With PBE+U, we obtain for ScZn3CrO6 (R3m) a net magnetization of 0.27 μ_B/atom.
With r2SCAN meta-GGA, we obtain for Nb₃WO₈ (Cmmm, orthorhombic) (+1% (010) biaxial strain) a near-Fermi-level density of states (DOS, window half-width ≈ 0.4 eV) of 0.428 states/eV per atom, an E_strained − E_unstrained of 4.196 meV/atom and an average in-plane stress (σ_xx + σ_yy)/2 (tensile > 0) of 5.933 GPa.
Calculations on AuZn2SbO4 (P2/m) with MACE-MPA-0 (machine-learned potential) yield a volume per atom of 14.6 Å3/atom.
With PET-OMat-S (machine-learned potential), we obtain for AuCu7In4 (P-3m1) a formation energy from the elements of 0.04 eV per atom.
With DFT-LDA, we obtain for In₃As₂Sb (I4̄m2, tetragonal) (remark: without LO-TO splitting) a highest optical phonon frequency at Γ of 211 cm-1.
Calculations on a 2D sheet of hafnium disulphide (uniaxial strain of +1% parallel to the shortest primitive vector) with RPBE yield an E_strained − E_unstrained of 0.667 meV/atom and a uniaxial stress as force per unit width (positive for tension) of 0.732 N/m.
With PET-MAD-S 1.6 (machine-learned potential), we obtain for SrAg₄CTe (R3m, rhombohedral) a formation energy from the elements of 0.20 eV per atom.
With PBE+D3(BJ), we obtain for stannous oxide (Cmc2₁, orthorhombic) (under 1 GPa pressure) an electron band mass of 0.26 m0.
Calculations on FeAl2F9 (P-3m1) (+2% biaxial strain in the (0001) plane, other dimensions held) with GGA-PBE (remark: doubtful) yield an E_strained − E_unstrained of 7.155 meV/atom.
Calculations on Ta₂CS (Amm2, orthorhombic) (+1.6% (001) biaxial strain) with GGA-PBEsol yield a unit cell dimension a of 6.227 Å, a b-axis length of 9.594 Å, a c of 5.788 Å, a density of 11.70 g/cm^3, a ⟨d_NN⟩ of 2.175 Å and a minimum first-shell distance around C of 2.001 Å.
Calculations on Al₃V₃N₈ (P6̄, hexagonal) with DFT-LDA yield a unit cell dimension a of 7.973 Å, a c of 3.094 Å, a density of 3.372 g/cm^3, a ⟨d_NN⟩ of 1.767 Å, a minimum first-shell distance around N of 1.721 Å and a distance from N to its farthest first-shell neighbor of 1.911 Å.
With rev-vdW-DF2, we obtain for 2H-tungsten telluride (P6₃/mmc, hexagonal) a volume per atom of 25.5 Å3/atom.
Calculations on CdI2-type magnesium diiodide (-1.2% (0001) biaxial strain) with PBE+D3(BJ) yield a lowest zone-centre optic mode frequency (negative when imaginary) of 67.16 cm-1.
With MACE-MPA-0+D3(BJ) (machine-learned potential), we obtain for GaAlN₂ (P3m1, trigonal) (+2.4% (0001) biaxial strain) an E_strained − E_unstrained of 16.23 meV/atom and an average in-plane stress (σ_xx + σ_yy)/2 (tensile > 0) of 9.574 GPa.
Calculations on Pb2HfTiO6 (Fm-3m) (-2.25% biaxial strain in the (001) plane) with GGA-PBEsol (remark: doubtful) yield an E_strained − E_unstrained of 16.70 meV/atom.
With HSE06@PBE, we obtain for Y₂GeSiO₇ (Cm, monoclinic) (-1% strain applied along the [001] axis) a calculated bandgap of 6.33 eV.
With r2SCAN meta-GGA, we obtain for PbC₅ (P3m1, trigonal) a calculated bandgap of 0.00 eV.
With GGA-PBE, we obtain for ScInO₃ (R32, rhombohedral) a C33 of 224.4 GPa, a C44 of 65.02 GPa, a ν_H of 0.320, a polycrystalline longitudinal sound velocity of 6.774 km s⁻¹, a transverse sound velocity v_t of the polycrystalline aggregate of 3.489 km s⁻¹ and a Θ_D (elastic) of 500.0 K.
Calculations on Zr₂InS₃ (P3̄m1, trigonal) (under 0.5 GPa pressure) with PBE+rVV10L yield a near-Fermi-level density of states (DOS, window half-width ≈ 0.2 eV) of 0.470 states/eV per atom.
Calculations on CdHgZn₃Te₅ (Cm, monoclinic) with HSE06@PBE yield a calculated minimum direct energy gap of 1.448 eV.
Calculations on TiCoNi₂Al₂ (P3m1, trigonal) (+1% (0001) biaxial strain) with WC yield a volume per atom of 12.3 Å3/atom.
Calculations on SnHgSeTe (Pmm2, orthorhombic) (-3% strain applied along the [001] axis) with GGA-PBEsol yield a calculated bandgap of 0.00 eV.
With DFT-LDA, we obtain for CdSrHg2 (Fm-3m) a volume per atom of 23.0 Å3/atom.
Calculations on Zr₂Fe₃Ge (P6₃/mmc, hexagonal) (-2.4% (0001) biaxial strain) with DFT-LDA yield a strain perpendicular to the (0001) plane of 2.110 %.